Simulation summary

With rev-vdW-DF2, we obtain for ordered BiSe0.75S1.25 (space group Cm, monoclinic) a hole mass (harmonic mean over directions) of 0.292 m_e and an energy of mixing from BiSe2 and BiS2 in the C2/m structure of 10.06 meV/atom. Calculations on a (100)-oriented surface of Cu1 Ni1 Sc1 (space group Cmcm, orthorhombic) (7.9 Å slab) with DFT-PBEsol yield a work function of 4.1 eV.